First-principles data

Compound, Symmetry, Theory, Isotropic Eliashberg Tc [K]
rhombohedral Nb2Mn3Be, "R-3m, #166", isotropic Eliashberg theory in PBEsol, 4.2